Computed values

- ZrSiC2 in R3m, no. 160: PBE0 theoretical smallest valence-to-conduction band gap at the same k-point 2.505 eV
- GaAl2PAs2 in I-4m2, +3.6% biaxial strain in the (001) plane, other dimensions held: r²SCAN energy relative to the unstrained structure 29.92 meV/atom, average in-plane normal stress (+ tensile, − compressive) 5.657 GPa
- Ta2MoCN2 in Pm, no. 6: HISS theoretical electronic band gap 0.00 eV
- Na6OTe2 in P-3m1, no. 164: HSE theoretical smallest valence-to-conduction band gap at the same k-point 2.408 eV, direction-averaged hole mass m_h (harmonic mean) 0.995 m₀
- Na2InNbO4 in I-42m: HSE (remark: doubtful: it relaxed to a cell whose proportions differ from the given one's by over 8%) effective mass of electrons 0.61 m₀
- NiPdZn2As2 in P-4m2, no. 115, -0.75% [100] uniaxial strain: HSE12s density of states within about 0.2 eV of the Fermi energy 0.224 states/eV per atom, energy relative to the unstrained structure 0.214 meV/atom, uniaxial normal stress (compression negative) -0.548 GPa
- Te2Se in R3m, no. 160, (0001) plane strained biaxially by -2.4%: evGW@r²SCAN theoretical electronic band gap 0.75 eV
- V2AuCu in P4/mmm, no. 123: MACE-MPA-0 (machine-learned potential) bulk modulus K 157 GPa